First-principles data

With r²SCAN+rVV10, we obtain for the (100) surface of AlAsO4 [I41md] a semi-local DFT ionization potential (IP) of 8.02 eV and an electron affinity (semilocal DFT) of 6.33 eV.
With r²SCAN+rVV10, we obtain for the (1 0 0) facet of Fr3SbTe3 [P213, cubic] (remark: about 0.6 eV more on a face of like energy) a semi-local DFT ionization potential (IP) of 4.07 eV and an electron affinity (semilocal DFT) of 2.10 eV.